We ran transition-state theory on rev-vdW-DF2//r2SCAN+rVV10 (no better than guessing on published processes) on the initial uptake of MoCl5 after the inhibitor 1,3-diisopropylimidazol-2-ylidene (100 Pa; a layer with a one-molecule gap in each cell wherever it stays) on clean W(110) vs. a-Si$_{3}$N$_{4}$ bearing 4.3 NH$_{2}$/nm² and 4.3 NH/nm² (precursor supplied at 10 Pa) (remark: this method missed its lab check on sticking probabilities; first steps on ideal surfaces, not a film's selectivity; one patch of a glass that a learned potential made; the slab has a lower form; this approach missed its lab check on selectivity; uptake on Si3N4 may be too high; uptake on W(110) is rough) and found that its log10 of the uptake rate ratio of W(110) to Si$_{3}$N$_{4}$ at 250 °C is 0.0 and its log10 of the uptake rate ratio of W(110) to Si$_{3}$N$_{4}$ at 400 °C is 0.5.